Computed values

indium gallium aluminum antimonide (InGa₃Al₂Sb₆) [C2], neutral gallium vacancy (site 2 of 3), 36-atom host supercell | r2SCAN | mean outward relaxation of the nearest neighbours around the defect: -0.222 Å | largest host-atom relaxation distance: 0.245 Å